Simulation summary

crystal	space group	system	theory	result
GaAl2N2P	Cm, No. 8	+1.2% biaxial strain in the (100) plane	DFT-r2SCAN	maximum first-shell Ga–neighbour separation r_max 2.040 Å; (100) out-of-plane strain -0.608 %
In2Ga2AsSb3	Pmm2	-	DFT-r2SCAN	maximum first-shell Ga–neighbour separation r_max 2.667 Å
Ag2Ga2GeO6	C2/m, No. 12	at 12 GPa	DFT-PBEsol	maximum first-shell Ga–neighbour separation r_max 1.976 Å; volume change -11.41 %
InGa3NP2As	Pmm2, No. 25	-1.5% biaxial strain in the (001) plane	DFT-r2SCAN	maximum first-shell Ga–neighbour separation r_max 2.405 Å; (001) out-of-plane strain 1.484 %
Ga2S2Se	Cc, No. 9	-2% biaxial strain in the (001) plane	DFT-HSE06	maximum first-shell Ga–neighbour separation r_max 2.442 Å; (001) out-of-plane strain 0.735 %
V3Zn6Al2Ga	C2/m, No. 12	at 6 GPa	DFT-r2SCAN	maximum first-shell Ga–neighbour separation r_max 2.675 Å; volume change -4.030 %
Rh2O3(II)-type Ga2O3	-	-	DFT-HSE06	maximum first-shell Ga–neighbour separation r_max 2.131 Å
Pd4InGaAl4	C2/m, No. 12	-3% uniaxial strain along [001]	DFT-r2SCAN	maximum first-shell Ga–neighbour separation r_max 2.605 Å; ⟨ε_⊥⟩ 0.947 %
InGa3As2Sb2	Amm2, No. 38	at 4 GPa	DFT-r2SCAN	maximum first-shell Ga–neighbour separation r_max 2.591 Å; volume change -5.975 %
YSc2GaN4	Cmmm, No. 65	-2.4% biaxial strain in the (001) plane	DFT-r2SCAN	maximum first-shell Ga–neighbour separation r_max 2.219 Å; (001) out-of-plane strain 1.468 %
In3GaTeS3	Pm, No. 6	+0.5% biaxial strain in the (001) plane	DFT-r2SCAN	maximum first-shell Ga–neighbour separation r_max 2.701 Å; (001) out-of-plane strain -0.166 %
orthorhombic LaGaO3	-	-	DFT-r2SCAN	maximum first-shell Ga–neighbour separation r_max 1.983 Å
GaAlS2Se	Cm, No. 8	+1% biaxial strain in the (100) plane	DFT-r2SCAN	maximum first-shell Ga–neighbour separation r_max 2.435 Å; (100) out-of-plane strain -0.290 %
Ga2SeTe2	Cc, No. 9	-1.5% biaxial strain in the (010) plane	DFT-r2SCAN	maximum first-shell Ga–neighbour separation r_max 2.684 Å; (010) out-of-plane strain 0.799 %
Ga3NP2	Imm2, No. 44	+0.8% biaxial strain in the (001) plane	DFT-PBEsol	maximum first-shell Ga–neighbour separation r_max 2.348 Å; (001) out-of-plane strain -0.820 %
ordered Ga0.25Al0.75N	Cm, No. 8	-1% biaxial strain in the (001) plane	DFT-r2SCAN	maximum first-shell Ga–neighbour separation r_max 1.946 Å; (001) out-of-plane strain 0.672 %